Simulation summary

| Crystal | Symmetry | Theory | Result |
|---|---|---|---|
| Al2CNV4 | P-3m1 | r²SCAN | interband imaginary permittivity ε″ at 0.5 eV 49; interband imaginary permittivity ε″ at 0.75 eV 29; interband imaginary permittivity ε″ at 1 eV 25; interband imaginary permittivity ε″ at 1.25 eV 22; interband imaginary permittivity ε″ at 1.5 eV 18; interband imaginary permittivity ε″ at 2 eV 13 |
| In3Mg3Sn2 | Pmmm | r²SCAN | interband imaginary permittivity ε″ at 0.5 eV 112; interband imaginary permittivity ε″ at 0.75 eV 77; interband imaginary permittivity ε″ at 1 eV 64; interband imaginary permittivity ε″ at 1.25 eV 40; interband imaginary permittivity ε″ at 1.5 eV 42; interband imaginary permittivity ε″ at 2 eV 22 |
| AuLaPd6 | P4/mmm | r²SCAN | interband imaginary permittivity ε″ at 3 eV 16; interband imaginary permittivity ε″ at 5 eV 8.7 |
| PdScSn | P-62m | r²SCAN | interband imaginary permittivity ε″ at 3 eV 11; interband imaginary permittivity ε″ at 5 eV 8.9 |
| AuIn2LaPt | P4/nmm | r²SCAN | interband imaginary permittivity ε″ at 3 eV 8.7; interband imaginary permittivity ε″ at 5 eV 6.7 |
| La3Mg2Pd4 | C2/m | r²SCAN | interband imaginary permittivity ε″ at 3 eV 11; interband imaginary permittivity ε″ at 5 eV 5.8 |
| CuMgPdY | F-43m | r²SCAN | interband imaginary permittivity ε″ at 3 eV 6.2; interband imaginary permittivity ε″ at 5 eV 6.0 |
| Al6CuLa2Zn | P4mm | r²SCAN | interband imaginary permittivity ε″ at 3 eV 19; interband imaginary permittivity ε″ at 5 eV 8.3 |
| Ge6Tm4Zn5 | Cmc21 | r²SCAN | interband imaginary permittivity ε″ at 0.5 eV 37; interband imaginary permittivity ε″ at 0.75 eV 25; interband imaginary permittivity ε″ at 1 eV 20; interband imaginary permittivity ε″ at 1.25 eV 16; interband imaginary permittivity ε″ at 1.5 eV 18; interband imaginary permittivity ε″ at 2 eV 23 |
| As2PZr3 | Immm | r²SCAN | interband imaginary permittivity ε″ at 0.5 eV 37; interband imaginary permittivity ε″ at 0.75 eV 26; interband imaginary permittivity ε″ at 1 eV 29; interband imaginary permittivity ε″ at 1.25 eV 20; interband imaginary permittivity ε″ at 1.5 eV 12; interband imaginary permittivity ε″ at 2 eV 11 |
| AgPdPt4 | P4/mmm | r²SCAN | interband imaginary permittivity ε″ at 3 eV 11; interband imaginary permittivity ε″ at 5 eV 4.4 |
| Ca2Cu15Al2 | R-3m | r²SCAN | interband imaginary permittivity ε″ at 3 eV 7.2; interband imaginary permittivity ε″ at 5 eV 5.0 |